Simulation summary

Calculations on a C atom (in C5H5Mg; bonded to H and 2 C, and to Zn of the surface) of reacted MgCp2 (split into C5H5Mg (on O and Zn) and C5H5 (on In)) on pristine am-InGaZnO<sub>4</sub> surface (coverage 0.86 per nm²) with r²SCAN+rVV10 (remark: one small patch, and a learned potential made the glass; other products may be lower) yield an interatomic distance between bonded C and H atoms of 1.09 Å, an interatomic distance between bonded C atoms of 1.44 Å, an adsorbate–surface C–Zn bond length of 2.15 Å and a z coordinate relative to the highest non-hydrogen atom of the slab without adsorbate of 0.5 Å. Calculations on a substitutional C impurity at the O site (C<sub>O</sub>) in alpha-quartz SiO<sub>2</sub> in P3<sub>2</sub>21, No. 154 (charge -2, C1 symmetry) with r²SCAN yield an interatomic distance d_C–Si from the defect C, averaged over 3 adjacent Si atoms of 1.761 Å and a total spin magnetic moment of 0 μ_B. With RPBE//rev-vdW-DF2, we obtain for the reaction NH3* + O* → NH2* + OH* on Mo(321) (remark: not checked against measurements) a reaction energy at infinite separation of the adsorbed species of -0.58 eV. With scalar-relativistic r²SCAN, we obtain for a pair of neutral Cl and Ar atoms in vacuum (lowest electronic state found, positive if the Ar end is positive) a dipole moment μ at an interatomic distance of 1.6 Å of 1.35 D, a dipole moment μ at an interatomic distance of 1.8 Å of 1.93 D, a dipole moment μ at an interatomic distance of 2 Å of 1.93 D, a dipole moment μ at an interatomic distance of 2.2 Å of 1.71 D, a dipole moment μ at an interatomic distance of 2.4 Å of 1.38 D and a dipole moment μ at an interatomic distance of 2.6 Å of 1.05 D. With rev-vdW-DF2, we obtain for SiH<sub>2</sub>I* on Si-terminated PtSi(011) (setting with b < a < c) a Bader net charge Q<sub>ads</sub> of 0.02 e, a work-function difference between the surface with and without the adsorbate, one adsorbate per 1.58 nm² of -0.24 eV and a highest harmonic wavenumber of the adsorbate of 2169 cm⁻¹. Calculations on the reaction O-H* + MoF6 → O-MoF5* + HF at a full inhibitor layer of ethanol (bound by EtOH + OH* → C2H5O* + H2O; 5.4 per nm²), less one molecule per cell, on a-Al<sub>2</sub>O<sub>3</sub> slab with 7.2 surface OH per nm² (1.11 nm² cell) with HSE06-D3(BJ)//r²SCAN+rVV10 (remark: not checked against measurements; one patch of a glass that a learned potential made; the slab has a lower form) yield a TS energy relative to separated reactants of 0.78 eV, an activation barrier from the adsorbed state of 1.38 eV, an inhibitor-induced shift in transition-state energy (inhibited minus uninhibited surface, each at its best site) of 2.04 eV, an energy of the adsorbed products relative to the separated reactants of -0.39 eV and a ΔE<sub>r</sub> for non-interacting reactants going to non-interacting products of -0.42 eV. With ωB97X-D3(BJ), we obtain for gaseous HI⁻ (doublet, in loosely held pieces, anion of: hydrogen iodide) an I-H internuclear distance of 2.380 Å. Calculations on Si-site P at the commensurate tetragonal MoSi<sub>2</sub>(110)/TiN(111) heterointerface, Ti-terminated on the TiN side (one solute atom per 0.71 nm², matched at 4:9 surface cells, rotated by 0.1°, TiN strained by 0.9% and 0.6%) with RPBE (remark: the same calculation in r2SCAN missed its lab check; an idealized interface, with no sites tried inside the TiN; the conductor would break within itself first) yield a Rice-Wang ΔW<sub>sep</sub> per solute, solute retained on the cleaved TiN surface (< 0 embrittling) of -0.76 eV. With r²SCAN+rVV10//rev-vdW-DF2, we obtain for CH<sub>2</sub>CCH<sub>2</sub> surface species on a NiSi<sub>2</sub>(111) slab with silicon termination (remark: the same calculation in rev-vdW-DF2 missed its lab check) a chemisorption or physisorption energy (negative if bound) of -2.32 eV and a formation energy ΔE<sub>f</sub> with respect to gaseous CH<sub>4</sub> and H<sub>2</sub> of 2.88 eV. With ωB97X-D3(BJ), we obtain for the vapor-phase oxidative addition (OA) step Ru(CO)<sub>4</sub> + CH<sub>3</sub>OH → RuH(CH<sub>3</sub>O)(CO)<sub>4</sub> a q<sub>Hirshfeld</sub>(Ru) in the product of 0.29 e. With r²SCAN, we obtain for a Zn atom (bonded to 4 O; 3.33 Å from the defect) at interstitial H (charge -1; as a hydroxyl; nearest metals In at 2.6 Å, In at 2.6 Å, Zn at 2.7 Å, Zn at 2.8 Å and Zn at 3.0 Å) in amorphous In-Ga-Zn-O (In:Ga:Zn = 2:1:2) (remark: such values missed their lab check; a learned potential made the glass; it may ionize in a larger cell; metals trap two of the electrons, and in HSE06 such forms are almost never as stable as charge +1; includes a lasting rearrangement of the glass) a ⁶⁷Zn NQCC (C_Q) of 27.2 MHz and an asymmetry parameter η of the electric field gradient tensor of 0.38. Calculations on rutile TiO2 ((110) film strained 50% of the way to the lattice of RuO2, space group Cmm2, the ideal rutile cell's axes a ≤ b) with LDA (remark: not checked against measurements) yield an a of 4.502 Å, a b-axis length of 4.502 Å, a length of lattice vector c of 2.998 Å, a V<sub>f</sub>.u. of 30.38 Å³ and a maximum deviation from 90° of the angles between lattice vectors of 0.3 deg. With transition-state theory on r²SCAN+rVV10, we obtain for the reaction [C5H7O2]* + HfCp(NMe2)3 → NMe2* + [C5H7O2]Hf(C5H5)(NMe2)2* (HfCp(NMe2)3 = (cyclopentadienyl)tris(dimethylamido)hafnium) at a full inhibitor layer of acetylacetone (enol) (bound by Hacac + OH* → C5H7O2* + H2O; 3.3 per nm²), less one molecule per cell, on a-HfO<sub>2</sub> slab with 6.7 surface OH per nm² (1.19 nm² cell, gas at 10 Pa) (remark: not checked against measurements; a higher saddle may lie on the way; from a constrained structure, not a true saddle; one patch of a glass that a learned potential made; with estimated vibrations) a lg(A/s⁻¹) for the forward reaction of the adsorbed reactant, T = 250 °C of 10.6 and a log10(k/s⁻¹) from the adsorbed state at 250 °C of -13.4. Calculations on cleavage of the GaFCl–F bond in gas-phase GaF<sub>2</sub>Cl with PBE0-D3(BJ)//ωB97X-D3(BJ) (remark: not checked against measurements) yield an energy required to break the bond at T = 0 K of 4.98 eV. With PBEsol, we obtain for Cu/Cu(100), single adatom at a close-packed step with alternating Cu and Ag edge atoms (remark: the same calculation in r2SCAN+rVV10 missed its lab check on metal adatoms; the adatom is metastable, as it's lower once it enters or rearranges the surface; the added element's arrangement is assumed) an adatom adsorption energy at the lower step edge, referenced to the isolated atom (negative if bound) of -3.846 eV. With PBEsol, we obtain for wurtzite ZnO with 25% Li and 25% Al on the cation sublattice (stress-free, one quasi-random Zn24Li12Al12O48 cell, single domain) (remark: not checked against measurements) an e33 of 1.29 C/m2, an e31 of -0.51 C/m2, an e15 of -0.48 C/m2 and an e<sub>31</sub>,f of -1.08 C/m2. With harmonic transition-state theory on r²SCAN+rVV10//rev-vdW-DF2, we obtain for the reaction Ir(EtCp)(chd)* → Ir(cyclo[C(CHCH3)CHCHCHCH])(chd)* + H* on Ir(211) (chd: 1,3-cyclohexadiene) (remark: the same calculation in rev-vdW-DF2 missed its lab check on barriers; the saddle is mainly another motion than the bond's breaking) a log₁₀ of the forward rate constant k<sub>f</sub> (s⁻¹) at 200 °C of 9.9, a log₁₀ of the forward rate constant k<sub>f</sub> (s⁻¹) at 300 °C of 10.3, a log₁₀ of the forward rate constant k<sub>f</sub> (s⁻¹) at 400 °C of 10.6, a log10 of the reverse rate constant in s⁻¹ at 300 °C, per site at unit coverages of -2.1 and a log10 of the reactive uptake coefficient per gas-surface collision at T = 300 °C of 0.0. Calculations on IrCl → Ir + Cl (gas phase) with r²SCAN-D4//ωB97X-D3(BJ) (remark: not checked against measurements) yield an energy required to break the bond at T = 0 K of 3.71 eV. Calculations on an O atom (bonded to 2 Si at 1.62 to 1.63 Å with an angle of 139°; 3.3 Å from the defect's centre; 1.6 Å into the amorphous SiO2 from the interface) at a Si dangling bond (backed by three Si, a centre of the Pb family) (charge 0; spin moment 1 μB; 1.3 Å into the Si from the interface) in a stack of (001)Si/SiO<sub>2</sub> structure (model no. 2) with HSE06 (remark: one small model of the interface) yield a ground-state intrinsic atomic orbital charge q<sub>IAO</sub> of O of -0.90 e. With HSE06, we obtain for ZrO<sub>2</sub> in the tetragonal P42/nmc structure with Nd replacing 12.5% of the cations, charge-balanced by vacancies on 3.12% of the O sites (stress-free, one quasi-random Zr28Nd4O62 cell) (remark: not checked against measurements; 4f levels left out) a calculated bandgap energy (counting any defect levels) of 5.5 eV. With HSE06 on r²SCAN+rVV10 geometries, we obtain for layered hexagonal (held flat) AlN with Hf on 18.8% of the cation sites and compensating vacancies on 6.25% of the cation sites (stress-free, one quasi-random Al36Hf9N48 cell) (remark: not checked against measurements) an energy relative to the wurtzite phase of 87.3 meV per formula unit. With r²SCAN+rVV10, we obtain for tetragonal (P42/nmc) ZrO2 with Si on 6.25% of the cation sites (clamped to the polar phase's (001) plane at -2% biaxial strain, in its own lowest orientation, one quasi-random Zr30Si2O64 cell) an average dynamical charge of Si, Born (transverse) of 3.89 e, an average dynamical charge of Zr, Born (transverse) of 5.41 e and an average dynamical charge of O, Born (transverse) of -2.66 e. Calculations on interstitial P in diamond-cubic Ge in Fd-3m (charge +1, no free-carrier scattering) with r²SCAN + T-matrix and Boltzmann transport (remark: this method missed its lab check on dopants that give free carriers) yield a k<sub>L</sub> (300 K, defect conc. 1e17 cm⁻³) of 59.9 W/(m·K), a lattice thermal conductivity κ<sub>L</sub> (300 K, 1e18 defects/cm³) of 56.4 W/(m·K), a lattice heat conductivity for 1 × 10¹⁹ defects per cubic centimeter at 300 K of 43.2 W/(m·K) and a κ<sub>L</sub> at 300 K with 1 × 10²⁰ defects/cm³ of 20.8 W/(m·K). With r²SCAN, we obtain for extra H atom at an interstitial site near the amorphous Hf<sub>0.5</sub>Zr<sub>0.5</sub>O<sub>2</sub>/amorphous SiO<sub>2</sub> interface (0.1 Å into the amorphous Hf0.5Zr0.5O2 from interface 1, bonded to 1 O at charge +1, bonded to 1 Hf at charge -1) (remark: one site in one model; one charge is only metastable; its depth differs with its charge; the same calculation in HSE06 missed its lab check) a thermodynamic transition level ε(+1/0) relative to the valence band maximum of amorphous Hf<sub>0.5</sub>Zr<sub>0.5</sub>O<sub>2</sub> of 4.53 eV. With ωB97M-V/C-PCM//B3LYP-D4 with no outer waters and a literature proton hydration energy, we obtain for the loss of H⁺ from [In(C<sub>2</sub>H<sub>3</sub>O<sub>2</sub>)(H<sub>2</sub>O)<sub>5</sub>]²⁺ to form [In(C<sub>2</sub>H<sub>3</sub>O<sub>2</sub>)(OH)(H<sub>2</sub>O)<sub>4</sub>]⁺ in aqueous solution (ligand, in any protonation state: acetate) (remark: the same calculation in ωB97M-V/SMD missed its lab check) a dissociation constant (pKa, 25 °C) of -4.9. With PBE0-D3(BJ), we obtain for the gas-phase reaction Al(Me-amd)(CH3)2 → Al(CH3)3 + CH3NCNCH3 (Me-amd: N,N'-dimethylacetamidinate) (remark: not checked against measurements) a ΔH_298K of reaction of 272.1 kJ/mol and a reaction entropy ΔS at T = 298 K and p = 1 bar of 204 J/(mol K). Calculations on an O atom (bonded to 2 Ga and 1 Zn; 3.38 Å from the defect) at an O vacancy (charge +2; the missing O was bonded to 1 In, 1 Ga and 1 Zn; nearest metals Zn at 2.4 Å, In at 2.5 Å, Ga at 2.8 Å, Zn at 3.1 Å and Zn at 3.3 Å) in amorphous In-Ga-Zn-O (In:Ga:Zn = 1:3:2) with HSE06 on r²SCAN geometries (remark: such values missed their lab check; a learned potential made the glass) yield a ¹⁷O NMR quadrupolar coupling parameter C_Q of 4.11 MHz. With LAK + Boltzmann transport with a constant relaxation time, we obtain for cubic BaPtP in P2<sub>1</sub>3, No. 198 (r2SCAN structure) (remark: the same calculation in r2SCAN missed its lab check on Hall coefficients for a constant mean free path; the mean Hall coefficient's sign depends on the scattering that is assumed) a weak-field ordinary Hall coefficient at 295 K of -7.38 ×10⁻¹⁰ m³/C. With HSE06, we obtain for substrate-free 1L 2H-WSe<sub>2</sub> with one F adatom (remark: such sites, shapes and spins missed their lab check) a F height above the top atomic layer in charge state 0 of 1.77 Å, a Bader (QTAIM) charge of the F atom, q = 0 of -0.60 e, a total magnetic moment (spin only) in charge state -1 of 0.0 μ_B, a shortest F–Se interatomic distance at charge -1 of 2.54 Å, a F height above the top atomic layer in charge state -1 of 1.72 Å and a Bader (QTAIM) charge of the F atom, q = -1 of -0.80 e. Calculations on missing O atom with N added, near the boundary of amorphous HfO<sub>2</sub> on amorphous InGa<sub>3</sub>Zn<sub>2</sub>O<sub>8</sub> (0.1 Å into the amorphous HfO2 from interface 2) with HSE06 (remark: one site in one model; includes a wider rearrangement of the stack; not checked against measurements) yield a N binding energy at fixed charge state q = +1 (free-atom reference, positive = bound) of 4.24 eV. Calculations on AlH<sub>3</sub>(N(CH<sub>3</sub>)<sub>3</sub>) adsorbed on Al-terminated Al<sub>3</sub>Ta(110) with detailed balance with unit sticking on rev-vdW-DF2 (remark: this method missed its lab check on binding energies) yield a log10 of the desorption rate constant in s⁻¹ at 200 °C of 1.3, a log10 of the desorption rate constant in s⁻¹ at 300 °C of 4.1 and a log10 of the desorption rate constant in s⁻¹ at 400 °C of 6.1. With RPBE, we obtain for HCHO on unpassivated NiAl(110) (coverage 1.08 per nm², intact) (remark: the same calculation in r2SCAN+rVV10 missed its lab check) an E<sub>slab</sub>+ads − E<sub>slab</sub> − E<sub>ads</sub>,free of -0.51 eV.